Calculated properties

Q: What does DFT (LDA) give for the CoAl4(001) surface (I4/m, tetragonal) (7.5 Å slab)?
A: The calculated electronic band gap is 0.00 eV.

Q: What does DFT-PBEsol give for a B atom occupying a N lattice site (next to 4 Nb and 2 Ta) in ordered Ta0.25Nb0.75N (Fmm2, orthorhombic) (25% B substitution)?
A: The density of states N(E) averaged over approximately EF ± 0.4 eV is 0.506 states/eV per atom.

Q: What does MACE-MPA-0 (machine-learned potential) give for a neutral Zr vacancy in rock-salt zirconium(IV) carbide (54-atom cell, Zr-rich growth conditions)?
A: The E_form is 8.11 eV.

Task: estimate the DFT-PBEsol result for ordered In0.8Al0.2Sb (R3m, rhombohedral).
Answer: elastic tensor component C44 19.32 GPa

Task: estimate the DFT-PBEsol result for a Mg atom occupying an In lattice site in ordered InSb0.5As0.5 (P-4m2, tetragonal) (1-in-16 replacement).
Answer: ΔE_sub -0.12 eV

Measurements on InP (F-43m) find an electron affinity of 4.4 eV (approximate value).
Task: estimate the DFT-PBE result for the WZ indium monophosphide(10-10) surface (3.6 Å slab).
Answer: conduction band minimum below the vacuum level 3.61 eV

Task: estimate the PBE+D3(BJ) result for the (11-20) surface of In2AlNP2 (P3m1) (7.7 Å film).
Answer: IP 5.33 eV

Q: What does mBJ give for LaLu5ScAlO12 (Cm) (remark: doubtful)?
A: The hole effective mass mh* harmonically averaged over directions is 3.140 m0.

Task: estimate the DFT-PBE result for the ordered NiSe0.5S0.5(11-20) surface (P-6m2, hexagonal) (5.4 Å slab).
Answer: average nearest-neighbor distance ⟨dNN⟩ 2.286 Å, slab thickness between the outermost nuclei 3.719 Å and minimum interatomic distance 2.250 Å

Task: estimate the DFT-PBE result for the (100) surface of Ni2MnGa (I4/mmm) (7.6 Å film).
Answer: total magnetic moment per atom 1.09 μ_B/atom

Q: What does DFT-PBEsol give for the ZrLiSiAs(100) surface (P4/nmm, tetragonal) (3.6 Å slab)?
A: The work function φ is 4.40 eV.

Task: estimate the hybrid DFT (HSE06) result for the In3P2Sb(11-20) surface (P3m1, trigonal) (8.7 Å slab).
Answer: IP 5.32 eV

Q: What does DFT-PBE give for the TiGeO4(010) surface (Cmmm, orthorhombic) (13.0 Å slab)?
A: The IP is 7.74 eV.

Q: What does rev-vdW-DF2 give for the α-magnesium dihydride(001) surface (P4_2/mnm, tetragonal) (6.0 Å slab)?
A: The IP is 5.83 eV.

Task: estimate the DFT-PBEsol result for ordered Sn0.5Ge0.25Si0.25 (P3m1, trigonal).
Answer: aggregate shear-wave velocity VS 2.067 km/s and Debye temperature ΘD from the average sound velocity 228.1 K

In experiments on Pb0.8Sn0.2Te (alloy, Fm-3m), the band gap is 0.21 eV (300 K, p-type, electrolyte contact, near-surface region, capacitance-voltage extrapolation).
Q: What does hybrid DFT (HSE06) give for the Pb4SnTe5(11-20) surface (R-3m, rhombohedral) (4.5 Å slab)?
A: The calculated electronic band gap is 1.55 eV.

Task: estimate the DFT-PBEsol result for the (001) surface of orthorhombic LaScO3 (Pnma) (8.5 Å film).
Answer: surface energy per unit area 1.22 J m⁻²

Q: What does PET-MAD-S 1.6+D3(BJ) (machine-learned potential) give for InGaSSe (Cm, monoclinic)?
A: The mean atomic volume is 25.3 Å3/atom.

Q: What does DFT-PBEsol give for a B atom occupying a C lattice site in Ti4InAlC2 (P-6m2, hexagonal) (1-in-8 replacement)?
A: The ΔE_sub is 1.45 eV.

Task: estimate the DFT (LDA) result for the GeSnSSe(11-20) surface (R3m, rhombohedral) (4.0 Å slab) (remark: doubtful: it includes the strain energy of another functional's geometry).
Answer: surface energy per unit area 0.40 J m⁻²

Task: estimate the DFT (r2SCAN) result for an In atom occupying a Mo lattice site in MoReS2Te2 (Imm2, orthorhombic) (1-in-4 replacement).
Answer: density of states N(E) averaged over approximately EF ± 0.4 eV 0.379 states/eV per atom

Experimentally, AlAs (F-43m) has a = 5.66 Å (cubic, single crystal, 300 K).
Q: What does DFT (r2SCAN) give for zinc-blende AlAs (F-43m)?
A: The a is 5.677 Å.

Task: estimate the DFT (r2SCAN) result for a Ru atom occupying a Co lattice site in half-Heusler HfCoBi (1-in-8 replacement).
Answer: calculated largest spacing between adjacent energy levels near the Fermi level 0.794 eV and calculated energy of the lowest unoccupied state relative to the highest occupied state 0.000 eV

Task: estimate the DFT-PBEsol result for the AuAg3(0001) surface (P6_3/mmc, hexagonal) (9.4 Å slab).
Answer: surface energy per unit area 0.97 J m⁻²